Calculated properties

Q: What does rev-vdW-DF2 give for Se8TaW3 (Pmm2, No. 25)?
A: The density of states within about 0.4 eV of the Fermi level is 0.310 states/eV per atom.